First-principles data

| crystal | system | method | remark | C 1s core-electron binding energy (CEBE) from the adsorbate-free substrate's vacuum level on a scale anchored to one measured line [eV] |
|---|---|---|---|---|
| (101)-oriented α-cristobalite SiO$_{2}$ with a single-silanol surface concentration of 4.9 × 10¹⁴ cm⁻² | C atom (in C12H31AlN3; bonded to 2 H, N and C; C-N 1.45 Å, C-C 1.53 Å; one of 4 alike) of reacted Al(NEt2)3 (turned into C12H31AlN3 (with H from the slab, on O)), coverage 0.61 per nm² | HSE06 ΔSCF on r2SCAN+rVV10 geometries | its lab check passed, but had no case like this; other products may be lower | 290.94 |